First-principles data

r²SCAN run on Mg2Si [Fm-3m], +0.8% [111] uniaxial strain finished: lowest optical phonon at the zone centre (negative if imaginary) = 263.0 cm⁻¹
HSE06+D3 run on SnS2 [R-3m], +1.2% [1-100] uniaxial strain finished: theoretical smallest direct gap = 2.358 eV, energy relative to the unstrained cell = 1.064 meV/atom, uniaxial stress, positive in tension = 1.413 GPa; vs experiment: unstrained SnS2 (CdI2 type, P-3m1): smallest direct gap 2.88 eV (single crystal, forbidden direct transitions, optical absorption)
B1WC run on Cs3KRb2S6 [Imm2] finished: theoretical smallest direct gap = 3.186 eV
r²SCAN run on Sc2Hf3N4 [P-3m1] finished: volume = 13 Å³ per atom